Calculated properties

Crystal & Symmetry & Case & Method & Remark & Result \\
\hline
Mg4Au2In(10-11) slab & R-3m & d_slab = 4.0 Å & r²SCAN+SOC & doubtful & density of states within about 0.2 eV of the Fermi level 0.408 states/eV per atom \\
HfZr2C3 & - & (10-10)-cut slab, approximately 11 Å thick, {211} in cubic notation & v2-sregTM & - & density of states within about 0.2 eV of the Fermi level 0.444 states/eV per atom \\
Pt5Zn4Ga(110) slab & P4/mmm & d_slab = 8.0 Å & DFT-PBEsol & doubtful & density of states within about 0.2 eV of the Fermi level 0.403 states/eV per atom \\
Sr2Pd4P3 & I-4m2 & (100) surface, 6.3 Å film & r²SCAN+rVV10 & - & density of states within about 0.2 eV of the Fermi level 0.439 states/eV per atom \\
Ti8Ir2Ga(110) slab & C2/m & d_slab = 8.2 Å & EV93 & - & density of states within about 0.2 eV of the Fermi level 1.109 states/eV per atom \\
FePdNi(100) slab & I4mm & d_slab = 3.9 Å & DFT-HSE06 & - & density of states within about 0.2 eV of the Fermi level 0.377 states/eV per atom; spin polarisation near the Fermi level -30.24 % \\
Hf2Co2Zn & - & (010)-cut slab, thickness t ≈ 10 Å (ordered-cell indices) & DFT-HSE06 & - & density of states within about 0.2 eV of the Fermi level 0.437 states/eV per atom \\
HfFeRhAl & - & (110)-cut slab, t ≈ 9 Å, outermost Al atoms replaced with In & DFT-HSE06 & - & density of states within about 0.2 eV of the Fermi level 0.251 states/eV per atom; spin polarisation near the Fermi level 28.59 %; largest spin moment on one atom 2.536 μB \\
La5YIn6 & Immm & (010) surface, 7.7 Å film & DFT-PBEsol & - & density of states within about 0.2 eV of the Fermi level 0.985 states/eV per atom \\
CaY4Pt5 & - & (101)-cut slab, ~10 Å thick ({510} of the parent cubic lattice), outermost Pt replaced by Ni & DFT-HSE06 & - & density of states within about 0.2 eV of the Fermi level 0.457 states/eV per atom \\
Nb2Pt3 & Immm & - & DFT-HSE06 & - & density of states within about 0.2 eV of the Fermi level 0.453 states/eV per atom \\
Hf6CuTe2 & P-62m & - & DFT-PBEsol & - & density of states within about 0.2 eV of the Fermi level 0.457 states/eV per atom; shear modulus (Hill average) 62.90 GPa; Young's modulus (Hill average) 162.7 GPa; elastic constant C11 219.6 GPa; elastic constant C12 95.11 GPa; elastic constant C13 92.77 GPa \\
Rh2PdSn & I4/mmm & - & DFT-PBEsol & - & density of states within about 0.2 eV of the Fermi level 1.291 states/eV per atom; mean Fermi velocity 2.609 10⁵ m/s \\
ZrSnTe4(110) slab & Imma & d_slab = 14.0 Å & DFT (LDA) & - & density of states within about 0.2 eV of the Fermi level 0.339 states/eV per atom \\
Pt (platinum) & - & (311) slab, d_slab = 3.5 Å & DFT (LDA) & - & density of states within about 0.2 eV of the Fermi level 1.863 states/eV per atom \\
Sc4RhInGa2 & R-3m & (10-10) surface, 4.1 Å film & DFT-PBEsol & - & density of states within about 0.2 eV of the Fermi level 1.087 states/eV per atom \\